{"compound": "Ti4MnSi3", "space_group": "I4/mcm", "method": "r2SCAN", "largest atomic moment [μB]": 2.63, "magnetisation [T]": 0.00, "size of the spin polarisation at Fermi level [%]": 0.0, "lead of parallel spins over the best other order [meV per magnetic atom]": -18}
{"compound": "Ag2BeF4", "space_group": "P-42m", "method": "HSE06", "calculated least direct gap [eV]": 4.01}